formula & symmetry & functional & result \\
\hline
Ba4Ca2FeRuSe12 & C2/m & PBEsol & mean distance from Ru to its 6 nearest neighbours 2.533 Å; mean distance from Fe to its 6 nearest neighbours 2.596 Å \\
Ru2OsP12 & P1, triclinic & r²SCAN & mean distance from Ru to its 6 nearest neighbours 2.376 Å \\